First-principles data

At the r2SCAN meta-GGA level, a Zn atom (neighbours O at 1.95, 1.97 and 2.04 Å; nearest metal Zn at 2.82 Å; 1.81 Å from the defect) with the most spin in its sphere at an O vacancy (charge +1; the missing O was bonded to 2 In and 2 Zn; nearest metals Zn at 1.8 Å, Zn at 1.9 Å, In at 2.2 Å, In at 2.6 Å and Ga at 3.3 Å) in amorphous In-Ga-Zn-O (In:Ga:Zn = 2:1:2) (remark: not checked against measurements; a learned potential made the glass; it may ionize in a larger cell; the isotropic part lacks core polarization; this form is never the stable one in HSE06) shows an A_iso(⁶⁷Zn) of 226 MHz, a smallest-magnitude principal component of the zinc-67 hyperfine interaction of 216 MHz, an intermediate-magnitude ⁶⁷Zn A-tensor principal component of 219 MHz and a ⁶⁷Zn hyperfine principal value (largest in magnitude) of 242 MHz.

At the DFT (PBEsol) level, Al_2 adsorbed on F-covered α-cristobalite SiO2(101) (4.9 F/nm²) (most favorable adsorption geometry found, cluster unreacted with the surface) (remark: the same calculation in r2SCAN+rVV10 missed its lab check; rests on an intact structure that is metastable against reacting with the surface) shows a cluster binding energy per atom vs. separated adatoms on the surface (positive = bound) of 0.78 eV, an E_(N−1) + E_1 − E_N (adsorbed clusters and isolated adatom) of 1.56 eV, a formation energy per metal atom (reference: bulk metal) of 2.87 eV and an average energy per atom needed to remove all atoms of the cluster from the surface to vacuum as free atoms of 0.94 eV.

At the DFT-LDA level, Pca2₁ Hf0.5Zr0.5O2 with 12.5% Bi on cation sites, compensated by vacancies on 3.12% of O sites (stress-free, one SQS (Hf14Zr14Bi4O62), homogeneous switching, polar layers become spacers and spacers become polar) (remark: the same calculation in r2SCAN+rVV10 missed its lab check; real films switch at far lower fields) shows a theoretical intrinsic coercivity from the steepest slope of the polarization-reversal path, forward of 9.6 MV/cm and an intrinsic switching field from the maximum slope of the energy path, backward of 4.6 MV/cm.

At the HSE06 on r²SCAN+rVV10 geometries level, polar orthorhombic (Pca21) HfO2 (clamped to the polar phase's (011) plane at +1% biaxial strain, in its own lowest orientation) (remark: not checked against measurements) shows a highest occupied electronic level measured from that of the polar Pca2_1 film, with energies lined up at the anions of 0.00 eV and a conduction band edge relative to that of the polar Pca21 film, with levels aligned at the anions of 0.00 eV.

At the r2SCAN meta-GGA level, an O atom (bonded to 3 In at 2.05 to 2.09 Å) in amorphous In-Ga-Zn oxide (In:Ga:Zn = 3:1:1) (defect-free, quenched sample 2) (remark: such values missed their lab check; a learned potential made the glass) shows a nuclear quadrupole coupling constant C_Q of ¹⁷O of 3.58 MHz and a η_Q of 0.55.

According to PBEsol ΔSCF on r²SCAN+rVV10 geometries, a C atom (in C12H31N4W; bonded to 3 H and N; 0.6 Å above the adsorbate-free surface's top heavy atom; one of 3 alike) of reacted W(NtBu)2(NMe2)2 (turned into C12H31N4W (with H from the slab, on O)) on amorphous Al2O3 with 7.2 OH per nm² (coverage 0.45 per nm²) (remark: not checked against measurements; one small patch, and a learned potential made the glass; the surface is metastable, as it has a lower form; other products may be lower) has a core-level C 1s binding-energy shift (relative to C bonded to 3 H and N in gaseous W(NtBu)2(NMe2)2) of -0.31 eV.

According to DFT-LDA, Ge-doped t-ZrO2 (P42/nmc, 12.5% Ge on cation sites) (unstressed, disorder represented by a single Zr28Ge4O64 quasirandom cell) (remark: the same calculation in r2SCAN+rVV10 missed its lab check; the tetragonal cell is distorted, and is tetragonal only on average) has a tr(ε^S)/3 (static, relative) of 35.2, a smallest eigenvalue of the static ε_r tensor at zero strain change of 19.8, a middle principal static relative permittivity at fixed strain of 40.5 and a largest principal static dielectric constant at fixed strain of 45.2.

At the collision-limit rate theory on PW6B95-D3(BJ)//ωB97X-D3(BJ) level, the gas-phase ligand exchange Hf(N(CH3)2)4 + AlH3 → HfH(N(CH3)2)3 + AlH2(N(CH3)2) (remark: not checked against measurements; no saddle was found, and the real rate may be far lower; the pair may be trapped as a complex) shows a log10 of an upper limit on the rate constant (cm³ molecule⁻¹ s⁻¹) at 100 °C in the high-pressure limit of -9.4, a log10 of an upper limit on the rate constant (cm³ molecule⁻¹ s⁻¹) at 200 °C in the high-pressure limit of -9.4, a log10 of an upper limit on the rate constant (cm³ molecule⁻¹ s⁻¹) at 300 °C in the high-pressure limit of -9.3 and a log10 of an upper limit on the rate constant (cm³ molecule⁻¹ s⁻¹) at 400 °C in the high-pressure limit of -9.3.